{"compound": "monoclinic Sn2Cu3Ni3", "space_group": "Pm, No. 6", "method": "MACE-MPA-0 (machine-learned potential)", "ΔEf [eV per atom]": -0.09}
{"compound": "cubic AlInC", "space_group": "F-43m, No. 216", "method": "PBEsol", "ΔEf [eV per atom]": 1.16}
{"compound": "c-Hf3N4", "method": "PET-OMat-S (machine-learned potential)", "ΔEf [eV per atom]": -1.66}
{"compound": "rhombohedral PbMgSSe", "space_group": "R3m, No. 160", "method": "PET-MAD-S 1.6 (machine-learned potential)", "ΔEf [eV per atom]": -1.09}
{"compound": "LaSb3O8", "space_group": "Cm", "method": "TPSS", "remark": "doubtful: it includes the strain energy of another functional's geometry", "ΔEf [eV per atom]": -1.87}
{"compound": "orthorhombic VCoSe4", "space_group": "Cmmm, No. 65", "method": "PBE", "remark": "doubtful: it includes the strain energy of another functional's geometry", "ΔEf [eV per atom]": -0.27}
{"compound": "monoclinic AlInYN3", "space_group": "C2/m, No. 12", "method": "PBE+D2", "remark": "doubtful: it includes the strain energy of another functional's geometry", "ΔEf [eV per atom]": -0.84}
{"compound": "cubic Ni2CoCu", "space_group": "F-43m, No. 216", "method": "r2SCAN", "remark": "doubtful: it includes the strain energy of another functional's geometry", "ΔEf [eV per atom]": 0.13}
{"compound": "Pb5SeTe4", "space_group": "I4/mmm", "method": "MACE-MPA-0 (machine-learned potential)", "ΔEf [eV per atom]": -0.45}
{"compound": "orthorhombic ordered Hf0.5Ti0.5Si", "space_group": "Pmmm, No. 47", "method": "SCAN", "remark": "doubtful: it includes the strain energy of another functional's geometry", "ΔEf [eV per atom]": -0.47}
{"compound": "monoclinic WZrO4", "space_group": "Pc, No. 7", "method": "PBEsol", "remark": "doubtful: it includes the strain energy of another functional's geometry", "ΔEf [eV per atom]": -2.59}
{"compound": "Mg3Zn3P4", "space_group": "P-43m", "method": "revPBE", "remark": "doubtful: it includes the strain energy of another functional's geometry", "ΔEf [eV per atom]": -0.28}
{"compound": "TiTaNb2N4", "space_group": "P3m1", "method": "r²SCAN+D3(BJ)", "ΔEf [eV per atom]": -1.51}
{"compound": "zinc-blende ZnS", "space_group": "F-43m, No. 216", "method": "PET-MAD-S 1.6 (machine-learned potential)", "ΔEf [eV per atom]": -1.02, "experiment": "formation enthalpy = -206 kJ/mol (zincblende, 298.15 K)"}
{"compound": "orthorhombic ordered Mg0.5Zn0.5SnO2", "space_group": "Pmmm, No. 47", "method": "PBE", "remark": "doubtful: it relaxed to a cell whose proportions differ from the given one's by over 8%", "ΔEf [eV per atom]": -1.22}
{"compound": "orthorhombic RuNiCo2Si8", "space_group": "Pmm2, No. 25", "method": "MACE-MPA-0 (machine-learned potential)", "ΔEf [eV per atom]": -0.42}
{"compound": "Mo2S2SeTe", "space_group": "P3m1", "method": "PBE+D3(BJ)", "ΔEf [eV per atom]": -0.71}
{"compound": "HgZnS2", "space_group": "P3m1", "method": "PBE+D3(BJ)", "ΔEf [eV per atom]": -0.49}
{"compound": "tetragonal TaLaO4", "space_group": "P-4m2, No. 115", "method": "WC", "remark": "doubtful: it includes the strain energy of another functional's geometry", "ΔEf [eV per atom]": -3.07}
{"compound": "Sn3Si5", "space_group": "P-43m", "method": "LDA", "ΔEf [eV per atom]": 0.13}
{"compound": "rhombohedral Al2GaScO6", "space_group": "R3, No. 146", "method": "PBEsol", "ΔEf [eV per atom]": -2.92}
{"compound": "Pb3SiGe4", "space_group": "P3m1", "method": "r2SCAN", "remark": "doubtful: it includes the strain energy of another functional's geometry", "ΔEf [eV per atom]": 0.28}
{"compound": "trigonal Co5Ru2Ge2Si2", "space_group": "P3m1, No. 156", "method": "WC", "remark": "doubtful: it includes the strain energy of another functional's geometry", "ΔEf [eV per atom]": -0.17}
{"compound": "YSc2AlN4", "space_group": "I4/mmm", "method": "revPBE", "ΔEf [eV per atom]": -1.38}